{"formula": "dissociative electron capture by Bi(OH) in the gas phase to form Bi⁻ and OH", "xc": "r2SCAN-D4//ωB97X-D3(BJ)", "remark": "not checked against measurements", "0 K thermochemical threshold energy [eV]": 1.62}
{"formula": "dipolar dissociation (DD) channel e⁻ + InF₂I → I⁻ + [InF₂]⁺ + e⁻ (gas phase)", "xc": "ωB97M-V//ωB97X-D3(BJ)", "remark": "not checked against measurements", "0 K thermochemical threshold energy [eV]": 8.59}
{"formula": "gas-phase dissociative electron attachment e⁻ + ZnCl(NEtMe) → ZnCl + NEtMe⁻", "xc": "CCSD(T)//ωB97X-D3(BJ)", "remark": "not checked against measurements", "0 K thermochemical threshold energy [eV]": 2.54}
{"formula": "gas-phase EI fragmentation pathway ZrCl(NH₂)₂ + e⁻ → Zr(NH₂)₂ + Cl⁺ + 2e⁻", "xc": "B2GP-PLYP-D3(BJ)//ωB97X-D3(BJ)", "remark": "not checked against measurements; a ground state's spin is unsure", "0 K thermochemical threshold energy [eV]": 18.44}
{"formula": "reaction HCOOH(g) + e⁻ → O₂CH⁻(g) + H(g)", "case": "parent molecule: formic acid", "xc": "ωB97M-V//ωB97X-D3(BJ)", "remark": "not checked against measurements", "0 K thermochemical threshold energy [eV]": 1.26}
{"formula": "gas-phase dissociative electron attachment e⁻ + GaF3(PMe3) → GaF2(PMe3) + F⁻", "xc": "ωB97M-V//ωB97X-D3(BJ)", "remark": "not checked against measurements", "0 K thermochemical threshold energy [eV]": 2.27}
{"formula": "gas-phase dissociative ionization e⁻ + SeH(SiMe3) → SeH⁺ + SiMe3 + 2 e⁻", "xc": "PBE0-D3(BJ)//ωB97X-D3(BJ)", "remark": "not checked against measurements", "0 K thermochemical threshold energy [eV]": 13.25}
{"formula": "gas-phase dissociative ionization e⁻ + SnMe3(NMe2) → SnMe3⁺ + NMe2 + 2 e⁻", "xc": "ωB97M-V//ωB97X-D3(BJ)", "remark": "not checked against measurements", "0 K thermochemical threshold energy [eV]": 9.01}